DFT results

| Compound | System | Functional | Remark | Initial-state Ga 1s core-level binding energy shift relative to the Ga average in the defect-free film [eV] | Defect-induced initial-state shift in the Ga 1s binding energy of the same atom [eV] |
|---|---|---|---|---|---|
| amorphous GaZnO_x (Ga/Zn = 2/1) | Ga atom (bonded to 4 O; 2.97 Å from the defect) at interstitial H (charge -1; as H on metal; nearest metals Ga at 1.5 Å, Ga at 2.5 Å, Ga at 2.8 Å, Ga at 3.0 Å and Ga at 3.1 Å) | DFT (r2SCAN) | not checked against measurements; a learned potential made the glass; usually not the lowest form at this charge; without the cell's charged background, about 0.2 eV higher per unit of positive charge; with the core hole its sign may differ | -0.13 | 0.05 |